* Mg2AgGaSe4 (I-42m), Pt_{Ag} defect, 1 out of 8: PBEsol total spin magnetic moment of the cell 1 μB, maximum spin magnetic moment on a single atom 0.421 μB
* Nb3Rh (Pm-3n), Au substituting for Rh, 25% Au: optB88-vdW density of states N(E) averaged over approximately E_F ± 0.4 eV 1.038 states/eV per atom
* Ca2Rh3P (R-3m): HSE06 density of states N(E) averaged over approximately E_F ± 0.4 eV 0.358 states/eV per atom
* Mg2CdHgSe4 (Cm), (010) surface, 4.3 Å film: LDA E_vac − E_CBM 3.95 eV
* TiTaSn, (001) thin film, ca. 7 Å thick, outermost tin exchanged for antimony: HSE06 theoretical electronic band gap 0.00 eV
* Ru5Pt2(010) (Immm), 7.6 Å thin film: r2SCAN average nearest-neighbor distance ⟨d_NN⟩ 2.584 Å, slab thickness between the outermost nuclei 5.721 Å, shortest interatomic distance 2.523 Å
* KTe (P63/mmc), (11-20) surface, 13.9 Å film: r2SCAN E_surf 0.26 J/m2
* AgAlSiS4 (I-4), Sn substituting for Al, 1 in 5: r2SCAN lattice parameter a 5.749 Å, c 9.581 Å, average of the 4 shortest interatomic distances from the doping site 2.596 Å, volume change per atom 2.635 %
* ZnPbSe2 (P4/mmm): r2SCAN (remark: doubtful) refractive index at a wavelength of 589 nm 4.844
* UB2 (P6/mmm), Nb_{U} defect, 1 out of 12: PBEsol density of states N(E) averaged over approximately E_F ± 0.4 eV 0.899 states/eV per atom
* NiPbF6 (R-3), Bi_{Pb} defect, 1 out of 4: r2SCAN+rVV10 total spin magnetic moment of the cell 9 μB, maximum spin magnetic moment on a single atom 1.863 μB
* V2IrRh5 (Amm2): rev-vdW-DF2 theoretical electronic band gap 0.00 eV
* Pb4SnSSe4 (R3m): r2SCAN (remark: doubtful) conduction-band effective mass 0.14 mₑ
* HgGeSe(010) (P21/m), 5.9 Å thin film: r2SCAN ionization potential (IP) 5.08 eV
* SrZnBiF (P4/nmm), Se_{Bi} defect, 1 out of 8: PBEsol theoretical E_gap (HOMO-LUMO) 0.000 eV
* Ag5Se2S (Imm2): PBEsol lowest optical phonon frequency at Γ (imaginary shown as negative) 27.14 cm-1
* Sc5Pd4Al, (101) film, about 10 Å thick ({510} on the underlying cubic axes), with Rh for the outermost Pd: PBEsol theoretical electronic band gap 0.00 eV
* LaAg2Al2 (I4/mmm): MACE-MPA-0 (machine-learned potential) ΔE_f -0.37 eV atom⁻¹
* Ca2SnO4 (Pbam), Rh substituting for Sn, 1 in 4: HSE06 theoretical largest energy gap near the Fermi level 1.993 eV, theoretical E_gap (HOMO-LUMO) 1.993 eV, total spin magnetic moment of the cell 1 μB, maximum spin magnetic moment on a single atom 0.661 μB; vs expt.: undoped Ca2SnO4 (Pbam): band gap 5.05 eV
* Mn3RhN (P-4m2), Ni_{Rh} defect, 1 out of 8: PET-OMat-S (machine-learned potential) (remark: doubtful) substitutional energy 0.43 eV
* Sc2Au3Ag(110) (P4mm), 12.4 Å thin film: HSE06 WF 4.22 eV
* L12 Pt3Sn (Pm-3m), In_{Pt} defect, 1 out of 24: HSE03 density of states N(E) averaged over approximately E_F ± 0.4 eV 0.273 states/eV per atom
* HfZr2TiO8 (C2/m), Ti_{Zr}⁰ defect, 36-atom supercell: DD-r2SCANH theoretical largest energy gap near the Fermi level 4.790 eV, theoretical E_gap (HOMO-LUMO) 4.790 eV
* Nb6Mn5Ru (Immm), Vac_{Mn}⁰ defect (site 1 of 3), 24 atoms per supercell, pure elements as reference: N12 (remark: doubtful: it includes the strain energy of another functional's geometry) formation enthalpy 1.85 eV
* TiFeSi (P-62m), neutral Fe vacancy, 27-atom cell: r2SCAN density of states N(E) averaged over approximately E_F ± 0.4 eV 0.663 states/eV per atom, spin polarization ratio near the Fermi energy -12.92 %, total spin magnetic moment of the cell 11.56 μB, maximum spin magnetic moment on a single atom 2.080 μB
* Sc4InGaN2(11-20) (P-6m2), 8.0 Å thin film: HISS (remark: doubtful: it includes the strain energy of another functional's geometry) E_surf 1.56 J/m2
* CoNi2B (Cmcm): MACE-MPA-0 (machine-learned potential) lowest optical phonon frequency at Γ (imaginary shown as negative) 112.3 cm-1
* WMoS3Se (Cm), Se_{S}⁰ defect (site 2 of 3), 36 atoms per supercell, pure elements as reference: SevenNet-0 (machine-learned potential) (remark: doubtful: it includes the strain energy of another functional's geometry) formation enthalpy 0.43 eV
* Ru6Co6Cu3Ni (Fmm2): PBEsol density 10.65 g/cm³, average nearest-neighbor distance ⟨d_NN⟩ 2.496 Å, lattice parameter a 8.272 Å, cell parameter along the b axis 10.22 Å, c 8.927 Å, Cu–neighbour distance averaged over the 12 closest atoms 2.558 Å
* IrAgBi2O8 (P2/m), neutral Ir-on-Bi antisite, 24-atom cell: r2SCAN density of states N(E) averaged over approximately E_F ± 0.4 eV 0.510 states/eV per atom
* Pt5Ag3 (Cm), Vac_{Pt}⁰ defect (site 1 of 3), platinum-rich, 32 atoms/cell: HSE06 (remark: doubtful: it includes the strain energy of another functional's geometry) formation enthalpy 1.28 eV
* Zr2PS2 (R-3m), C_{S} defect, 1 out of 14: r2SCAN+D3(BJ) substitutional energy 3.74 eV